[r2SCAN+rVV10] Rb3LaCe2S6 [C2/m]: separation of the two highest valence bands in the VBM spin channel = 0.00 eV, absolute energy difference between the majority- and minority-spin VBMs = 2.07 eV
[r2SCAN] Ta1 Zn1 Zr2 [P4/mmm]: electron occupation of the 4d subshell per zirconium atom = 3.3, zirconium 4d band centre (filled states only, Fermi level at zero) = -1.47 eV, electron occupation of the 5d subshell per tantalum atom = 4.1, tantalum 5d band centre (filled states only, Fermi level at zero) = -1.28 eV, electron occupation of the 3d subshell per zinc atom = 9.9, zinc 3d band centre (filled states only, Fermi level at zero) = -7.13 eV